crystal, case, theory, ⁶⁹Ga quadrupole coupling constant [MHz], EFG asymmetry parameter η, Voronoi spin population of the atom [electrons], s contribution to the site's PAW-sphere spin magnetisation [electrons], p-orbital spin population in the atom's PAW sphere [electrons], Nd↑ − Nd↓ in the atom's PAW sphere [electrons]
GaN (gallium mononitride), "Fe–H complex (Fe_Ga–H_i), charge 0, spin 2, about Cs symmetry, nucleus: Ga with 4 N at 1.92 to 1.96 Å, 3.4 Å from the atom with the most spin", HSE06, -5.69, 0.49, 0.010, 0.003, 0.005, 0.002